Ba4Sr8Ca (space group R-3m), (10-113) surface plane, terminated by Ba4Sr8Ca over Ba4Sr8Ca; r²SCAN; surface relaxation Δz of the outer Ca atoms (relative to the slab center, outward positive): -0.54 Å
CaBe13 (space group Fm-3c), (1 0 0) surface plane, terminated by half a plane of Ca over 2 Be; r²SCAN; surface relaxation Δz of the outer Ca atoms (relative to the slab center, outward positive): 0.01 Å
tetragonal CsAuI3 perovskite (space group I4/mmm), (001) surface, ending in half a plane of Cs over I; r2SCAN+rVV10; surface relaxation Δz of the outer Cs atoms (relative to the slab center, outward positive): -0.63 Å
La2Sc2Sn2O (space group I4/mmm), (1 0 1) surface plane, terminated by half a plane of ScO over La; r²SCAN; surface relaxation Δz of the outer Sc atoms (relative to the slab center, outward positive): -0.16 Å; surface relaxation Δz of the outer O atoms (relative to the slab center, outward positive): -0.26 Å
HoIr2Si2 (space group P4/nmm), (100) surface, ending in HoIr2Si2 over HoIr2Si2; r²SCAN; surface relaxation Δz of the outer Ho atoms (relative to the slab center, outward positive): -0.23 Å; surface relaxation Δz of the outer Si atoms (relative to the slab center, outward positive): 0.06 Å
Nb2Rh2GaSb (space group I-42d), (0 0 1) surface plane, terminated by half a plane of Rh over Nb2GaSb; r²SCAN; surface relaxation Δz of the outer Rh atoms (relative to the slab center, outward positive): -0.28 Å
Al2GeTe (space group I-42d), (0 0 1) surface plane, terminated by half a plane of Al over GeTe; r2SCAN+rVV10; surface relaxation Δz of the outer Al atoms (relative to the slab center, outward positive): -1.50 Å
Sr6YMn(BO3)6 (space group P-1), (3 -1 0) surface plane, terminated by 2 O over O; r2SCAN+U; surface relaxation Δz of the outer O atoms (relative to the slab center, outward positive): -0.24 Å
Sc2ZrN (space group Immm), (0 0 1) surface plane, terminated by Sc over ZrN; r²SCAN; surface relaxation Δz of the outer Sc atoms (relative to the slab center, outward positive): -0.06 Å
O3-type NaTiS2, (10-11) surface plane, terminated by half a plane of Na over S; r²SCAN; surface relaxation Δz of the outer Na atoms (relative to the slab center, outward positive): 0.02 Å
BaRhIn2 (space group Cmcm), (1 0 0) surface plane, terminated by BaRhIn2 over BaRhIn2; r²SCAN; surface relaxation Δz of the outer Ba atoms (relative to the slab center, outward positive): 0.07 Å; surface relaxation Δz of the outer Rh atoms (relative to the slab center, outward positive): -0.28 Å; surface relaxation Δz of the outer In atoms (relative to the slab center, outward positive): -0.03 Å
LaMg2Ni (space group Cmcm), (1 0 0) surface plane, terminated by LaMg2Ni over LaMg2Ni; r²SCAN; surface relaxation Δz of the outer Ni atoms (relative to the slab center, outward positive): -0.35 Å; surface relaxation Δz of the outer La atoms (relative to the slab center, outward positive): -0.09 Å; surface relaxation Δz of the outer Mg atoms (relative to the slab center, outward positive): 0.03 Å
Y5Pd2In4 (space group Pbam), (0 1 0) surface plane, terminated by half a plane of Y over In and Y; r²SCAN; surface relaxation Δz of the outer Y atoms (relative to the slab center, outward positive): -0.29 Å
AgMoO2(PO4) (space group P21/c), (010) surface, ending in Ag over O and AgO; r²SCAN; surface relaxation Δz of the outer Ag atoms (relative to the slab center, outward positive): -0.84 Å
Ruddlesden-Popper Ba2ZrO4 (space group I4/mmm), (110) surface, ending in half a plane of O over Ba2ZrO2; r²SCAN; surface relaxation Δz of the outer O atoms (relative to the slab center, outward positive): -0.41 Å
FeSn(PO4)2 (space group P2_1/m), (1 0 -1) surface plane, terminated by 2 O over SnO; r2SCAN+U; surface relaxation Δz of the outer O atoms (relative to the slab center, outward positive): -0.03 Å
WO3 (space group Pbcm), (001) surface, ending in half a plane of O over WO2; r²SCAN; surface relaxation Δz of the outer O atoms (relative to the slab center, outward positive): 0.17 Å
RbNdW2O8 (space group C2/c), (110) surface, ending in O over 2 O; r²SCAN; surface relaxation Δz of the outer O atoms (relative to the slab center, outward positive): 0.06 Å
TiSe3 (space group P2_1/m), (1 0 0) surface plane, terminated by Se over Se and Ti; r2SCAN+rVV10; surface relaxation Δz of the outer Se atoms (relative to the slab center, outward positive): 0.12 Å
Ga(NH3)F3 (space group Aem2), (1 0 0) surface plane, terminated by half a plane of F over H2F; r2SCAN+rVV10; surface relaxation Δz of the outer F atoms (relative to the slab center, outward positive): -0.13 Å
HfTiN2 (space group R-3m), (0001) surface plane, terminated by half a plane of Ti over N; r²SCAN; surface relaxation Δz of the outer Ti atoms (relative to the slab center, outward positive): -0.28 Å
Pb4Zr3TiO12 (space group I4mm), (1 0 0) surface plane, terminated by half a plane of Pb4O4 over Zr3TiO8; r²SCAN; surface relaxation Δz of the outer Pb atoms (relative to the slab center, outward positive): -0.04 Å; surface relaxation Δz of the outer O atoms (relative to the slab center, outward positive): -0.10 Å
Ca2PdPtZn (space group Imm2), (1 1 0) surface plane, terminated by half a plane of Zn over Ca; r²SCAN; surface relaxation Δz of the outer Zn atoms (relative to the slab center, outward positive): -0.20 Å
YMgNi4 (space group F-43m), (100) surface, ending in half a plane of Mg over 2 Ni; r²SCAN; surface relaxation Δz of the outer Mg atoms (relative to the slab center, outward positive): -0.05 Å
Sc2S (space group P4/nmm), (0 0 1) surface plane, terminated by S over Sc; r²SCAN; surface relaxation Δz of the outer S atoms (relative to the slab center, outward positive): 0.01 Å
Y6PdTe2 (space group Pnma), (101) surface, ending in Y over half a plane of Y, Pd, Y, Te and Y; r2SCAN+rVV10; surface relaxation Δz of the outer Y atoms (relative to the slab center, outward positive): -0.30 Å
YPtAl (space group Pnma), (1 0 1) surface plane, terminated by YPt over Y; r²SCAN; surface relaxation Δz of the outer Pt atoms (relative to the slab center, outward positive): -0.28 Å; surface relaxation Δz of the outer Y atoms (relative to the slab center, outward positive): -0.07 Å
WOF3 (space group P2_12_12_1), (1 0 0) surface plane, terminated by F (out of OF) over F, F, W, O (out of OF), OF, W, F, F, F, F, W, OF and OF; r2SCAN+U; surface relaxation Δz of the outer F atoms (relative to the slab center, outward positive): 0.21 Å
Bi3AuO6 (space group P2/m), (1 0 -1) surface plane, terminated by half a plane of Bi over 2 O; r²SCAN; surface relaxation Δz of the outer Bi atoms (relative to the slab center, outward positive): -0.03 Å
BaBi2B4O10 (space group P2_1/c), (1 0 -2) surface plane, terminated by O over B; r²SCAN; surface relaxation Δz of the outer O atoms (relative to the slab center, outward positive): -0.11 Å
Ba7TeSe5 (space group Cmcm), (0 0 1) surface plane, terminated by half a plane of BaTe over Ba; r2SCAN+rVV10; surface relaxation Δz of the outer Ba atoms (relative to the slab center, outward positive): 0.03 Å; surface relaxation Δz of the outer Te atoms (relative to the slab center, outward positive): -0.71 Å
NiIr2F9 (space group P321), (01-12) surface plane, terminated by IrF3 over F; r²SCAN; surface relaxation Δz of the outer Ir atoms (relative to the slab center, outward positive): -0.61 Å